First-principles data

crystal, case, theory, remark, result
reaction Mo((CH3)3CN)2(N(CH3)2)2* → Mo((CH3)3CN)2(N(CH3)2)* + N(CH3)2* on Mo(110) precovered with 3.4 C2H5 per nm², cell cross-section 1.75 nm^2, r2SCAN+rVV10//rev-vdW-DF2, "the same calculation in rev-vdW-DF2 missed its lab check on clean surfaces' barriers; the barrier may be too high, as the path starts above the reactants' lowest state", "energy of the transition state relative to the gas-phase reactant -2.26 eV; energy of the transition state less that on the clean surface, both relative to the gas 2.28 eV"
reaction AlH3(N(CH3)3)* → AlH2(N(CH3)3)* + H* on Al-terminated θ-CuAl2(001) precovered with 8.2 Cl per nm², cell cross-section 1.46 nm^2, r2SCAN+rVV10//rev-vdW-DF2, "the same calculation in rev-vdW-DF2 missed its lab check on clean surfaces' barriers; the saddle has no imaginary mode on a rigid slab; the surface itself rearranges; the layer rearranges into a higher form than its reference, and a lower one may exist; any barrier to entering the layer is left out", energy of the transition state relative to the gas-phase reactant -1.60 eV
the reaction C6H6* → cyclo[CCHCHCHCHCH]* + H* on Si-terminated tetragonal MoSi2(112) precovered with 16.9 Si per nm², 1.24 nm² cell, rev-vdW-DF2, "this method missed its lab check on clean surfaces' barriers; the layer has a lower arrangement that the search missed; the surface itself rearranges; counts from the reactant's rearranged layer; the top may be too high, as its layer is in a higher form than the reactant's", "energy of the transition state relative to the gas-phase reactant 0.64 eV; energy of the transition state less that on the clean surface, both relative to the gas 0.21 eV"
(CH3)2NNH2* → N(CH3)2* + NH2* on Ir(111) precovered with 11.6 F atoms/nm², cell cross-section 1.03 nm^2, rev-vdW-DF2, this method missed its lab check on clean surfaces' barriers; any barrier to entering the layer is left out, energy of the transition state relative to the gas-phase reactant -3.11 eV
reaction Ru(PhEt)(chd)* → Ru(cyclo[C(CHCH3)CHCHCHCHCH])(chd)* + H* on Ru(0001), "PhEt: ethylbenzene, chd: 1,3-cyclohexadiene", RPBE//rev-vdW-DF2, -, energy of the transition state relative to the gas-phase reactant 0.84 eV
SiI2* → SiI* + I* on Si-terminated C54-TiSi2(111) (17.6 preadsorbed Si/nm²), cell cross-section 1.36 nm^2, optB88-vdW//rev-vdW-DF2, the same calculation in rev-vdW-DF2 missed its lab check on clean surfaces' barriers; the layer has a lower arrangement that the search missed; the surface itself rearranges; the layer rearranges into a lower form than its reference; the search may have missed a lower arrangement of the layer, energy of the transition state relative to the gas-phase reactant -2.68 eV
elementary step *N2H4 → 2 *NH2 on Rh(111) in the presence of 4.0 preadsorbed NH species per nm², cell cross-section 1.01 nm^2, r2SCAN+rVV10//rev-vdW-DF2, the same calculation in rev-vdW-DF2 missed its lab check on clean surfaces' barriers; any barrier to entering the layer is left out; the slab's lower magnetic state isn't used, energy of the transition state relative to the gas-phase reactant -0.91 eV
SiCl4* → SiCl3* + Cl* on the Si-terminated NiSi2(111) surface, -, RPBE//rev-vdW-DF2, -, energy of the transition state relative to the gas-phase reactant 1.28 eV
surface step SiCl3OC(CH3)(CHC(CH3)(O))* → acac* + SiCl3* on the Co/Si-terminated CoSi(100) surface, acac: acetylacetonate, RPBE//rev-vdW-DF2, "only an estimate, as no saddle converged", energy of the transition state relative to the gas-phase reactant 0.78 eV
reaction AlH3(N(CH3)3)* → AlH2(N(CH3)3)* + H* on Al/Sc-terminated Al3Sc(111) precovered with 10.3 Sc per nm², cell cross-section 1.16 nm^2, optB88-vdW//rev-vdW-DF2, the same calculation in rev-vdW-DF2 missed its lab check on clean surfaces' barriers; the saddle has no imaginary mode on a rigid slab, energy of the transition state relative to the gas-phase reactant -2.62 eV
formation of cyclo[CCHCHCHCHCH]* and H* from C6H6* on the (111) surface of Cu, -, RPBE//rev-vdW-DF2, -, energy of the transition state relative to the gas-phase reactant 1.88 eV
surface reaction Al(CH3CH(CH3)O)(CH3)2(ads) → Al(CH3)2(ads) + CH3CH(CH3)O(ads) on the Al termination of Al3Ti(110), -, rev-vdW-DF2, "this method missed its lab check; only an estimate, as no saddle converged; a reactant or product has no intact minimum", energy of the transition state relative to the gas-phase reactant -1.40 eV